Calculated properties

Task: estimate the r²SCAN+rVV10 result for Pd5/MoS₂ monolayer, freestanding, with 1 in 16 top S atoms vacant (lowest-energy non-flat-lying structure).
Answer: shortest Pd-Pd internuclear distance in the cluster 2.56 Å, nearest-neighbour distance to surface S 2.32 Å, qB(cluster) 0.08 e, net Hirshfeld spin moment of the cluster 1.9 Bohr magnetons and cluster adhesion energy referenced to the unrelaxed gas-phase cluster in its supported shape (positive means bound) 6.60 eV

Task: estimate the r²SCAN+rVV10 result for a 4-atom Pd cluster on β-Si3N4(10-10) with 4.5 NH2 and 4.5 NH per nm² (lowest flat-lying form) (remark: the flat form isn't level).
Answer: shortest Pd-Pd internuclear distance in the cluster 2.49 Å, nearest-neighbour distance to surface N 2.17 Å, qB(cluster) -0.28 e, net Hirshfeld spin moment of the cluster 1.9 Bohr magnetons and cluster adhesion energy referenced to the unrelaxed gas-phase cluster in its supported shape (positive means bound) 3.56 eV